At the r2SCAN+rVV10 level, IrO2(100) on a ZnWO4(010) substrate shows a closest atomic contact across the interface of 1.95 angstrom and an interface dipole potential step ΔV of 0.812 eV.
According to r2SCAN+rVV10, Fm-3m Cu(100) on Pm-3m NbIr3(110), fit 3 has a work of separation of 3.92 J/m^2, a closest atomic contact across the interface of 2.37 angstrom and a work function of Cu minus that of NbIr3 of 0.00364 eV.
According to r2SCAN+rVV10 with HSE06 band edges, CaP(10-10) grown on CuInS2(110) has a valence-band edge of CaP above that of CuInS2 of 0.520 eV and a conduction-band edge of CaP above that of CuInS2 of 0.358 eV.
At the r2SCAN+rVV10 level, Pt(110) on a Co2MnAl(110) substrate shows a work of separation of 4.92 J/m^2, a closest atomic contact across the interface of 2.49 angstrom and a work function of Pt minus that of Co2MnAl of 0.604 eV.
At the r2SCAN+rVV10 level, Hf3Al3C5(0001) on a V2AlC(0001) substrate shows a work of separation of 3.55 J/m^2, a closest atomic contact across the interface of 2.62 angstrom and a work function of Hf3Al3C5 minus that of V2AlC of -1.77 eV.
At the r2SCAN+rVV10 level, TeO3(11-20) on an AgGaTe2(110) substrate shows a work of separation of 1.74 J/m^2, a closest atomic contact across the interface of 1.85 angstrom and an interface dipole potential step ΔV of 1.16 eV.
At the r2SCAN+rVV10 level, V2B3(010) on a Ba3TiS5(001) substrate (remark: this method failed a lab check: work of separation) shows a work of separation of 1.15 J/m^2.
At the HSE06+SOC level, a Zn0.125Cd0.1875Mg0.6875S/Mg0.9375Hg0.0625S heterostructure, strained to Hg0.3125Mg0.6875S (001) shows a conduction-band edge of Mg0.9375Hg0.0625S above that of Zn0.125Cd0.1875Mg0.6875S of -0.0180 eV, a valence-band edge of Zn0.125Cd0.1875Mg0.6875S above that of Mg0.9375Hg0.0625S of 0.0961 eV, a calculated energy gap of Zn0.125Cd0.1875Mg0.6875S of 3.68 eV and a calculated energy gap of Mg0.9375Hg0.0625S of 3.75 eV.
According to r2SCAN+rVV10 with HSE06 band edges, Pnma SrRuO3(010) on P4/nmm PrSF(001) (remark: this method failed a lab check: a barrier's change between two metals on one substrate; 4f levels left out) has a Schottky barrier to the conduction band of 1.89 eV and a Schottky barrier to the valence band of 0.190 eV.
According to r2SCAN, FeGa4 (Im-3m) has a misfit strain for the best simple symmetry-preserving match to GaAs(111) of 2.2 %.
According to r2SCAN+rVV10, SnS2(0001) on a RbPrSe2(0001) substrate, lattice match 2 has a work of separation of 0.312 J/m^2, a closest atomic contact across the interface of 3.25 angstrom and an interface dipole potential step ΔV of 3.20 eV.
At the r2SCAN+rVV10 level, ZnF2(100) on a trigonal Si3N4(10-10) substrate shows a work of separation of 3.59 J/m^2, a closest atomic contact across the interface of 1.62 angstrom and an interface dipole potential step ΔV of -1.44 eV.